DFT results

| compound | system | functional | remark | energy separation E$_{C}$ − E$_{T}$ for the +2/0 transition between the lowest-energy sites of the two charge states [eV] |
|---|---|---|---|---|
| O-vacancy defect in amorphous Ga$_{2}$O$_{3}$ | simulation cell of 180 atoms, sample ID 3 | DD-PBE0 | a learned potential made the glass; not checked against measurements | 0.77 |